Computed values

DFT (PBEsol) run on Au6ZnCu2 (P-1) (remark: doubtful: the cell and its end members may not have kept one structure) finished: excess enthalpy over a mechanical mixture of C2/m Au2Cu and C2/m Au2Zn = -8.013 meV per atom